Q: What does harmonic transition-state theory on r2SCAN+rVV10//rev-vdW-DF2 give for the reaction Ru(CH2CHCHCH2)(PhEt)* → Ru(cyclo[C(CH2CH2)CHCHCHCHCH])(CH2CHCHCH2)* + H* on Ru(10-15) precovered with 5.9 NH per nm² (1.69 nm² cell, PhEt: ethylbenzene) (remark: the same calculation in rev-vdW-DF2 missed its lab check on clean surfaces' barriers; the barrier may be far too high, as the path may not begin at the reactant's lowest pose; the layer rearranges into a higher form than its reference, and a lower one may exist; the search may have missed a lower arrangement of the layer; may be too fast, as any rise to the separated fragments isn't counted)?
A: The log10 of the reactive sticking coefficient at 300 °C, neglecting site blocking by the layer is 0.0.

Q: What does harmonic transition-state theory on r2SCAN+rVV10//rev-vdW-DF2 give for the reaction Ir(acac)3* → Ir(CH3C(O)CC(CH3)O)(acac)2* + H* on Ir(211) precovered with 1.1 acac per nm² (1.82 nm² cell, acac: acetylacetonate) (remark: the same calculation in rev-vdW-DF2 missed its lab check on clean surfaces' barriers; any barrier to entering the layer is left out; may be too fast, as any rise to the separated fragments isn't counted)?
A: The log10 of the reactive sticking coefficient at 300 °C, neglecting site blocking by the layer is 0.0.

Q: What does harmonic transition-state theory on RPBE//rev-vdW-DF2 give for the reaction CH3CH2I* → C2H5* + I* on Mo(110) precovered with 10.7 O per nm² (1.12 nm² cell) (remark: the layer has a lower arrangement that the search missed; the barrier may be too high, as the path starts above the reactants' lowest state; the layer rearranges into a higher form than its reference, and a lower one may exist; any barrier to entering the layer is left out)?
A: The log10 of the reactive sticking coefficient at 300 °C, neglecting site blocking by the layer is -11.7.

Task: estimate the harmonic transition-state theory on optB88-vdW//rev-vdW-DF2 result for the reaction H2O2* → 2 OH* on Rh(111) precovered with 1.9 (MeCp) per nm² (simulation cell of 1.57 nm² in the surface plane) (remark: the same calculation in rev-vdW-DF2 missed its lab check on clean surfaces' barriers; any barrier to entering the layer is left out).
Answer: log10 of the reactive sticking coefficient at 300 °C, neglecting site blocking by the layer 0.0

Q: What does harmonic transition-state theory on optB88-vdW//rev-vdW-DF2 give for the reaction MoH2Cp2* → MoH2(cyclo[CCHCHCHCH])(Cp)* + H* on Si-terminated tetragonal MoSi2(112) precovered with 19.4 Mo per nm² (simulation cell of 1.65 nm² in the surface plane) (remark: the same calculation in rev-vdW-DF2 missed its lab check on clean surfaces' barriers; may be too fast, as any rise to the separated fragments isn't counted)?
A: The log10 of the probability of reaction per surface impingement from the gas at 300 °C is 0.0.